crystal; symmetry; method; remark; formation energy [eV/atom]
gallium vanadate; P3121; PBE+U; -; -2.31
Ba2 Hf1 O6 Pb1; P4/mmm; r²SCAN; doubtful: it includes the strain energy of another functional's geometry; -2.83